Relaxed structures from a DFT study of Ag at the coincidence interface of Ru(0001) with Al-terminated α-Al2O3(0001)

They can include metastable forms and reference structures, such as a clean host or a free molecule. Learned potentials proposed many of the starting structures, and made any amorphous part.

A slab (AgAl32O48Ru84), relaxed in r2SCAN with the first 28 atoms held:
165
Lattice="8.113 4.684 0 -8.113 4.684 0 0 0 35.43" pbc="T T F"
O 1.324 0.843 13.208
O 0.068 3.117 13.208
O 2.665 3.068 13.208
O -2.732 3.185 13.208
O 5.381 3.185 13.208
O -1.392 5.41 13.208
O 6.721 5.41 13.208
O -3.989 5.459 13.208
O 1.324 5.527 13.208
O 4.124 5.459 13.208
O 0.068 7.801 13.208
O 2.665 7.752 13.208
Al -1.352 2.343 13.822
Al -5.409 4.685 13.822
Al 2.704 4.685 13.822
Al -1.352 7.027 13.822
Ru 0.008 1.559 16.278
Ru 2.703 1.57 16.278
Ru -4.049 3.901 16.278
Ru -1.353 3.912 16.278
Ru 1.346 3.899 16.278
Ru 4.064 3.901 16.278
Ru 6.76 3.912 16.278
Ru -2.711 6.241 16.278
Ru 0.008 6.243 16.278
Ru 5.402 6.241 16.278
Ru 2.703 6.254 16.278
Ru 1.346 8.583 16.278
Al 0 0.001 6.501
Al -4.057 2.343 6.501
Al 4.056 2.343 6.501
Al 0 4.685 6.501
O 2.595 1.543 6.692
O 0.039 1.667 6.692
O 1.423 3.818 6.692
O -1.462 3.885 6.692
O 6.651 3.885 6.692
O -4.018 4.009 6.692
O 4.095 4.009 6.692
O -2.633 6.16 6.692
O 2.594 6.227 6.692
O 5.48 6.16 6.692
O 0.039 6.351 6.692
O 1.423 8.502 6.692
Al -1.352 2.343 7.596
Al -5.409 4.685 7.596
Al 2.704 4.685 7.596
Al -1.352 7.027 7.596
Al 1.352 2.343 7.854
Al -2.704 4.685 7.854
Al 5.409 4.685 7.854
Al 1.352 7.027 7.854
O -1.35 0.883 8.86
O -2.617 3.071 8.86
O -0.089 3.074 8.86
O -5.407 3.225 8.86
O 2.706 3.225 8.86
O -6.673 5.413 8.86
O -4.146 5.416 8.86
O 1.44 5.413 8.86
O 3.967 5.416 8.86
O -1.35 5.567 8.86
O -2.617 7.755 8.86
O -0.089 7.758 8.86
Al 0 0.001 9.742
Al -4.056 2.343 9.742
Al 4.056 2.343 9.742
Al 0 4.685 9.742
Al -1.352 2.343 10.195
Al -5.409 4.685 10.195
Al 2.704 4.685 10.195
Al -1.352 7.027 10.195
O 0.01 1.455 11.06
O 2.792 1.625 11.059
O -4.046 3.797 11.06
O 4.067 3.797 11.06
O 1.254 3.949 11.06
O -1.264 3.966 11.06
O 6.849 3.966 11.06
O 0.01 6.139 11.06
O -2.802 6.291 11.06
O 2.792 6.309 11.06
O 5.311 6.291 11.06
O 1.254 8.633 11.059
Al 1.352 2.342 12.045
Al -2.704 4.685 12.045
Al 5.409 4.685 12.045
Al 1.352 7.027 12.045
Al 0 0.001 12.316
Al -4.056 2.343 12.316
Al 4.057 2.343 12.316
Al 0 4.685 12.316
Ru -0.003 0.001 18.33
Ru -4.059 2.343 18.33
Ru -1.355 2.343 18.306
Ru 1.349 2.343 18.333
Ru 4.054 2.343 18.331
Ru -5.412 4.685 18.305
Ru -2.707 4.685 18.334
Ru -0.003 4.685 18.33
Ru 2.701 4.684 18.305
Ru 5.406 4.685 18.334
Ru -1.355 7.027 18.305
Ru 1.349 7.027 18.335
Ru -0.007 1.56 20.46
Ru 2.696 1.561 20.46
Ru -4.064 3.903 20.461
Ru -1.36 3.904 20.461
Ru 1.343 3.903 20.461
Ru 4.049 3.903 20.461
Ru 6.752 3.903 20.461
Ru -2.713 6.245 20.461
Ru -0.008 6.245 20.461
Ru 2.696 6.245 20.461
Ru 5.4 6.245 20.461
Ru 1.344 8.587 20.461
Ru -1.363 2.341 22.596
Ru 1.341 2.34 22.603
Ru 4.044 2.341 22.599
Ru -5.421 4.684 22.599
Ru -2.717 4.684 22.6
Ru -0.011 4.683 22.599
Ru 2.692 4.683 22.596
Ru 5.398 4.684 22.6
Ru 8.103 4.684 22.602
Ru -1.363 7.027 22.596
Ru 1.34 7.027 22.6
Ru 4.044 7.027 22.599
Ru -0.015 1.561 24.744
Ru 2.691 1.561 24.744
Ru -4.07 3.903 24.742
Ru -1.366 3.904 24.736
Ru 1.338 3.904 24.743
Ru 4.041 3.904 24.736
Ru 6.746 3.902 24.742
Ru -2.718 6.244 24.737
Ru -0.016 6.245 24.736
Ru 2.691 6.245 24.737
Ru 5.394 6.244 24.737
Ru 1.338 8.586 24.744
Ru -1.376 2.348 26.866
Ru 1.338 2.345 26.873
Ru 4.051 2.348 26.868
Ru -5.421 4.683 26.871
Ru -2.717 4.684 26.88
Ru -0.015 4.686 26.879
Ru 2.691 4.686 26.878
Ru 5.392 4.684 26.879
Ru 8.096 4.683 26.873
Ru -1.368 7.025 26.878
Ru 1.337 7.016 26.868
Ru 4.043 7.025 26.879
Ru -0.032 1.571 28.918
Ru 2.705 1.571 28.918
Ru -4.078 3.908 28.924
Ru -1.369 3.903 28.921
Ru 1.337 3.897 28.925
Ru 4.043 3.903 28.921
Ru 6.751 3.908 28.924
Ru -2.72 6.247 28.921
Ru -0.014 6.245 28.921
Ru 2.688 6.245 28.921
Ru 5.393 6.247 28.921
Ru 1.337 8.569 28.918
Ag 1.335 0.781 31.165

A slab (AgAl32O48Ru84), relaxed in r2SCAN with the first 28 atoms held:
165
Lattice="8.113 4.684 0 -8.113 4.684 0 0 0 35.43" pbc="T T F"
O 1.324 0.843 13.208
O 0.068 3.117 13.208
O 2.665 3.068 13.208
O -2.732 3.185 13.208
O 5.381 3.185 13.208
O -1.392 5.41 13.208
O 6.721 5.41 13.208
O -3.989 5.459 13.208
O 1.324 5.527 13.208
O 4.124 5.459 13.208
O 0.068 7.801 13.208
O 2.665 7.752 13.208
Al -1.352 2.343 13.822
Al -5.409 4.685 13.822
Al 2.704 4.685 13.822
Al -1.352 7.027 13.822
Ru 0.008 1.559 16.278
Ru 2.703 1.57 16.278
Ru -4.049 3.901 16.278
Ru -1.353 3.912 16.278
Ru 1.346 3.899 16.278
Ru 4.064 3.901 16.278
Ru 6.76 3.912 16.278
Ru -2.711 6.241 16.278
Ru 0.008 6.243 16.278
Ru 5.402 6.241 16.278
Ru 2.703 6.254 16.278
Ru 1.346 8.583 16.278
Al 0 0.001 6.501
Al -4.056 2.343 6.501
Al 4.057 2.343 6.501
Al 0 4.685 6.501
O 2.595 1.543 6.692
O 0.039 1.667 6.692
O 1.423 3.818 6.692
O -1.462 3.885 6.692
O 6.651 3.885 6.692
O -4.018 4.009 6.692
O 4.095 4.009 6.692
O -2.633 6.16 6.692
O 2.595 6.227 6.692
O 5.48 6.16 6.692
O 0.039 6.351 6.692
O 1.423 8.502 6.692
Al -1.352 2.343 7.596
Al -5.409 4.685 7.596
Al 2.704 4.685 7.596
Al -1.352 7.027 7.596
Al 1.352 2.343 7.854
Al -2.704 4.685 7.854
Al 5.409 4.685 7.854
Al 1.352 7.027 7.854
O -1.35 0.883 8.86
O -2.617 3.071 8.86
O -0.089 3.074 8.86
O -5.407 3.225 8.86
O 2.706 3.225 8.86
O -6.673 5.413 8.86
O -4.146 5.416 8.86
O 1.44 5.413 8.86
O 3.967 5.416 8.86
O -1.35 5.567 8.86
O -2.617 7.755 8.86
O -0.089 7.758 8.86
Al 0 0.001 9.742
Al -4.056 2.343 9.742
Al 4.056 2.343 9.742
Al 0 4.685 9.742
Al -1.352 2.343 10.195
Al -5.409 4.685 10.195
Al 2.704 4.685 10.195
Al -1.352 7.027 10.195
O 0.01 1.455 11.06
O 2.792 1.625 11.06
O -4.046 3.797 11.06
O 4.067 3.797 11.06
O 1.254 3.949 11.06
O -1.264 3.967 11.06
O 6.849 3.967 11.06
O 0.01 6.139 11.06
O -2.802 6.291 11.06
O 2.792 6.309 11.06
O 5.311 6.291 11.06
O 1.254 8.633 11.059
Al 1.352 2.342 12.045
Al -2.704 4.685 12.045
Al 5.409 4.685 12.045
Al 1.352 7.027 12.045
Al 0 0.001 12.316
Al -4.056 2.343 12.316
Al 4.057 2.343 12.316
Al 0 4.685 12.316
Ru -0.003 0.001 18.33
Ru -4.06 2.344 18.331
Ru -1.355 2.343 18.305
Ru 1.349 2.344 18.334
Ru 4.054 2.343 18.331
Ru -5.412 4.685 18.305
Ru -2.707 4.686 18.333
Ru -0.003 4.685 18.331
Ru 2.701 4.685 18.305
Ru 5.406 4.685 18.333
Ru -1.355 7.027 18.305
Ru 1.349 7.027 18.334
Ru -0.008 1.562 20.46
Ru 2.696 1.563 20.46
Ru -4.064 3.904 20.461
Ru -1.361 3.905 20.461
Ru 1.343 3.904 20.461
Ru 4.048 3.904 20.461
Ru 6.752 3.905 20.46
Ru -2.713 6.246 20.461
Ru -0.008 6.246 20.46
Ru 2.696 6.247 20.461
Ru 5.4 6.246 20.46
Ru 1.344 8.588 20.46
Ru -1.363 2.342 22.597
Ru 1.339 2.342 22.601
Ru 4.045 2.344 22.6
Ru -5.422 4.685 22.597
Ru -2.716 4.685 22.599
Ru -0.012 4.685 22.6
Ru 2.693 4.686 22.596
Ru 5.398 4.685 22.601
Ru 8.102 4.685 22.602
Ru -1.364 7.029 22.597
Ru 1.34 7.029 22.601
Ru 4.044 7.028 22.6
Ru -0.015 1.564 24.745
Ru 2.69 1.563 24.737
Ru -4.071 3.904 24.738
Ru -1.365 3.906 24.738
Ru 1.337 3.906 24.738
Ru 4.042 3.904 24.738
Ru 6.745 3.904 24.745
Ru -2.719 6.248 24.738
Ru -0.014 6.247 24.737
Ru 2.691 6.247 24.738
Ru 5.395 6.247 24.738
Ru 1.339 8.589 24.745
Ru 4.04 2.344 26.88
Ru -1.371 2.35 26.869
Ru 1.343 2.35 26.871
Ru -5.416 4.688 26.869
Ru -2.718 4.687 26.877
Ru -0.014 4.69 26.88
Ru 2.69 4.687 26.875
Ru 5.387 4.688 26.872
Ru 8.099 4.687 26.876
Ru -1.369 7.022 26.87
Ru 1.341 7.022 26.871
Ru 4.045 7.028 26.88
Ru -0.015 1.582 28.918
Ru 2.692 1.566 28.924
Ru -4.073 3.908 28.92
Ru -1.368 3.904 28.92
Ru 1.338 3.904 28.92
Ru 4.043 3.908 28.92
Ru 6.731 3.897 28.918
Ru -2.717 6.249 28.92
Ru -0.015 6.246 28.924
Ru 2.687 6.249 28.92
Ru 5.392 6.249 28.924
Ru 1.353 8.582 28.918
Ag 8.098 4.689 31.155
